With transition-state theory on r2SCAN+rVV10, we obtain for a single Al adatom at a B-type step on Al(111) with 50% Cu in the edge row, at every other site (remark: this method missed its lab check on barriers; the added element's arrangement is assumed) a rate per path of descending the step by exchange (25 °C) of 1.5e+08 s⁻¹, a rate per path of descending the step by exchange (100 °C) of 1.1e+09 s⁻¹, a rate per path of descending the step by exchange (250 °C) of 1.1e+10 s⁻¹ and a rate per path of descending the step by exchange (400 °C) of 3.9e+10 s⁻¹.

Calculations on an isolated Bi adatom at the B-type step (triangular microfacet) on Ru(0001) with transition-state theory on r2SCAN+rVV10 with PBEsol's prefactor (remark: this method missed its lab check on barriers; the program warned about an electronic state; the slab's magnetism may be an artefact; the prefactor is assumed, and may be tenfold off) yield a rate per path of descending the step by exchange (25 °C) of 6.9e-05 s⁻¹, a rate per path of descending the step by exchange (100 °C) of 0.13 s⁻¹, a rate per path of descending the step by exchange (250 °C) of 660 s⁻¹ and a rate per path of descending the step by exchange (400 °C) of 76000 s⁻¹.

Calculations on a single Sn atom adsorbed at an A-type, square-microfaceted step of Re(0001) with transition-state theory on RPBE with r2SCAN+rVV10's prefactor (remark: the same calculation in r2SCAN+rVV10 missed its lab check on barriers; the prefactor is assumed, and may be tenfold off) yield a rate per path of descending the step by exchange (25 °C) of 80 s⁻¹, a rate per path of descending the step by exchange (100 °C) of 8700 s⁻¹, a rate per path of descending the step by exchange (250 °C) of 1.8e+06 s⁻¹ and a rate per path of descending the step by exchange (400 °C) of 3.5e+07 s⁻¹.

With transition-state theory on r2SCAN+rVV10 with PBEsol's prefactor, we obtain for a single Rh adatom at an A-type step on Rh(111) with 50% Bi in the edge row, at every other site (remark: this method missed its lab check on barriers; the adatom is metastable, as it's lower once it enters or rearranges the surface; the slab's magnetism may be an artefact; the added element's arrangement is assumed; the prefactor is assumed, and may be tenfold off) a rate per path of descending the step by exchange (25 °C) of 71000 s⁻¹, a rate per path of descending the step by exchange (100 °C) of 2.5e+06 s⁻¹, a rate per path of descending the step by exchange (250 °C) of 1.5e+08 s⁻¹ and a rate per path of descending the step by exchange (400 °C) of 1.4e+09 s⁻¹.

With transition-state theory on PBEsol, we obtain for a stepped Ta(110) surface with a single Pt adatom at a close-packed step (remark: the same calculation in r2SCAN+rVV10 missed its lab check on barriers; the prefactor is assumed, and may be tenfold off) a rate per path of descending the step by exchange (25 °C) of 0.0033 s⁻¹, a rate per path of descending the step by exchange (100 °C) of 2.8 s⁻¹, a rate per path of descending the step by exchange (250 °C) of 5900 s⁻¹ and a rate per path of descending the step by exchange (400 °C) of 410000 s⁻¹.

Calculations on a single Bi adatom at a B step (with a triangular microfacet) of Pd(111) with transition-state theory on RPBE with PBEsol's prefactor (remark: the same calculation in r2SCAN+rVV10 missed its lab check on barriers; the slab's magnetism may be an artefact; the prefactor is assumed, and may be tenfold off; only a scale, as the barrier is under 3 kT) yield a rate per path of descending the step by exchange (400 °C) of 1.2e+11 s⁻¹.

With transition-state theory on RPBE with r2SCAN+rVV10's prefactor, we obtain for an isolated Fe adatom at the B-type step (triangular microfacet) on Au(111) (remark: the same calculation in r2SCAN+rVV10 missed its lab check on barriers; the prefactor is assumed, and may be tenfold off; only a scale, as the barrier is under 3 kT) a rate per path of descending the step by exchange (25 °C) of 7.7e+11 s⁻¹, a rate per path of descending the step by exchange (100 °C) of 9.9e+11 s⁻¹, a rate per path of descending the step by exchange (250 °C) of 1.3e+12 s⁻¹ and a rate per path of descending the step by exchange (400 °C) of 1.6e+12 s⁻¹.

With transition-state theory on r2SCAN+rVV10 with PBEsol's prefactor, we obtain for a stepped Nb(110) surface with a single Zr adatom at a close-packed step (remark: this method missed its lab check on barriers; the slab's magnetism may be an artefact; the prefactor is assumed, and may be tenfold off) a rate per path of descending the step by exchange (25 °C) of 2500 s⁻¹, a rate per path of descending the step by exchange (100 °C) of 150000 s⁻¹, a rate per path of descending the step by exchange (250 °C) of 1.7e+07 s⁻¹ and a rate per path of descending the step by exchange (400 °C) of 2.3e+08 s⁻¹.

With transition-state theory on r2SCAN+rVV10, we obtain for a stepped Cu(100) surface with a single Nb adatom at a close-packed step (remark: this method missed its lab check on barriers; the adatom is metastable, as it's lower once it enters or rearranges the surface; functionals disagree on its spin; the prefactor is assumed, and may be tenfold off) a rate per path of descending the step by exchange (25 °C) of 1.2e+06 s⁻¹, a rate per path of descending the step by exchange (100 °C) of 2.3e+07 s⁻¹, a rate per path of descending the step by exchange (250 °C) of 6.6e+08 s⁻¹ and a rate per path of descending the step by exchange (400 °C) of 4.3e+09 s⁻¹.

With transition-state theory on RPBE, we obtain for a single Ta adatom at a close-packed step of Ni(100) (remark: the same calculation in r2SCAN+rVV10 missed its lab check on barriers; the adatom is metastable, as it's lower once it enters or rearranges the surface; the prefactor is assumed, and may be tenfold off) a rate per path of descending the step by exchange (25 °C) of 170000 s⁻¹, a rate per path of descending the step by exchange (100 °C) of 4.5e+06 s⁻¹, a rate per path of descending the step by exchange (250 °C) of 2e+08 s⁻¹ and a rate per path of descending the step by exchange (400 °C) of 1.6e+09 s⁻¹.

With transition-state theory on PBEsol with r2SCAN+rVV10's prefactor, we obtain for an isolated Fe adatom at the B-type step (triangular microfacet) on Ag(111) (remark: the same calculation in r2SCAN+rVV10 missed its lab check on barriers; the prefactor is assumed, and may be tenfold off) a rate per path of descending the step by exchange (25 °C) of 8.6e+10 s⁻¹.